DFT results

Na3Sr3P2Sb (space group P-62m) by evGW0@r2SCAN -> calculated band gap 2.02 eV
Bi6WO12 (space group R-3), +1.5% shear strain between [1-100] and [11-20] by B1WC -> calculated band gap 3.41 eV
rhombohedral bismuth, +1.6% (11-20) biaxial strain by HSE12 -> calculated band gap 0.00 eV; vs experiment: unstrained Bi (R-3m): smallest direct gap 0.01 eV (0 K, L-point gap of a semimetal, indirect band overlap)
Cd2Zn2SeS3 (space group C2) by DSH -> calculated band gap 2.87 eV
ordered Ba0.25Sr0.25Ca0.5O (space group Cmmm) by hybrid DFT (HSE06) -> calculated band gap 4.12 eV
Al2RhTi (space group I4/mmm), at 4.5 gigapascals by HISS -> calculated band gap 0.00 eV
Bi2CuRuO6 (space group R3) by HISS (remark: not the ground state; doubtful) -> calculated band gap 1.65 eV
RhYGe3 (space group I4mm) by OFR2 -> calculated band gap 0.00 eV